Calculated properties

Al3InN4 (space group R3m, No. 160), (11-20) surface, film 4.8 angstroms in thickness by MVS -> ionization energy 5.2 eV
Ge2Pd7Sn (space group I4/mmm, No. 139) by rev-vdW-DF2 (remark: doubtful: it includes the strain energy of another functional's geometry) -> formation energy -0.4 eV/atom
SbVS4 (space group C2/m) by r2SCAN+D3(BJ) -> net magnetic moment 0.3 μB/atom
CaMgN3Ta (space group P2_1/m, No. 11), neutral point defect H_{i}, 24-atom supercell by r2SCAN meta-GGA -> largest shift of a host atom 0.248 Å